First-principles data

When ZnLiKSe₂ (space group I-4m2) is calculated with DFT-r2SCAN, the ε_inf is 4.65, the lowest optical phonon frequency at Γ is 77 1/cm and the max. Gamma-point phonon frequency (incl. LO/TO splitting) is 399 1/cm.
Experimentally, AgI (P63mc) has an electronic permittivity of 4.2 (β (wurtzite)). We ran DFT-r2SCAN on β-AgI (space group P6₃mc) and found that its ε_inf is 4.59, its lowest optical phonon frequency at Γ is 18 1/cm, its max. Gamma-point phonon frequency (incl. LO/TO splitting) is 116 1/cm and its mean polar phonon frequency is 97 1/cm.
When Ba2OTe (space group P4/nmm) is calculated with DFT-r2SCAN, the ε_inf is 4.84, the lowest optical phonon frequency at Γ is 37 1/cm, the max. Gamma-point phonon frequency (incl. LO/TO splitting) is 428 1/cm and the mean polar phonon frequency is 85 1/cm.
We ran DFT-r2SCAN on SbF₃ (space group Aea2) and found that its ε_inf is 2.72, its lowest optical phonon frequency at Γ is 26 1/cm and its max. Gamma-point phonon frequency (incl. LO/TO splitting) is 607 1/cm.
When AlNaI₄ (space group I-4) is calculated with DFT-r2SCAN, the ε_inf is 3.10.
We ran DFT-HSE06 on LiRaF3 (space group P63/mmc) and found that its ε_inf is 2.46, its lowest optical phonon frequency at Γ is 71 1/cm and its max. Gamma-point phonon frequency (incl. LO/TO splitting) is 576 1/cm.
When CsNa2PS4 (space group Pmn21) is calculated with DFT-r2SCAN, the ε_inf is 3.66.
We ran DFT-r2SCAN on ZrO₅C₄ (space group P4/m) and found that its ε_inf is 3.52, its lowest optical phonon frequency at Γ is 34 1/cm, its max. Gamma-point phonon frequency (incl. LO/TO splitting) is 1872 1/cm, its total width of the hyperbolic bands is 665 1/cm and its lowest polar transverse optical phonon frequency ωTO is 34 1/cm.